Computed values

Task: estimate the SCAN result for ordered Ga$_{0.5}$In$_{0.5}$As (space group P4/mmm).
Answer: calculated bandgap 0.00 eV
As measured, Ga0.5In0.5As (alloy, F-43m) has a band gap of 0.75 eV.